{"compound": "La3BC2N", "space_group": "Cmcm", "method": "GGA-PBEsol", "formation energy [eV/atom]": -0.61}
{"compound": "Sr6Pb12(OH)4S15Br2", "space_group": "Cm", "method": "vdW-DF3-opt2", "formation energy [eV/atom]": -1.25}